Computed values

Compound & Space group & Theory & Remark & Specific surface energy [J/m2] \\
\hline
(211) garnet Y$_{3}$Fe$_{3}$Sc$_{2}$O$_{12}$ surface & - & r2SCAN+U & may be polar & 1.6 \\
(001) Y$_{5}$GaS$_{4}$ surface & I4/m & r²SCAN & - & 0.8 \\